Calculated properties

At the r2SCAN+U+rVV10 level, CuVMoI6 (Fdd2) shows a formation energy of -0.45 eV/atom. According to r2SCAN+rVV10, CoScVS4 (C2, monoclinic) has a formation energy of -1.34 eV/atom. At the DFT (r2SCAN) level, MgCo3Zn2 (P3m1) shows a formation energy of -0.05 eV/atom. According to DFT (r2SCAN), ordered Sc0.75Al0.25N (Cmc21, orthorhombic) has a formation energy of -1.99 eV/atom.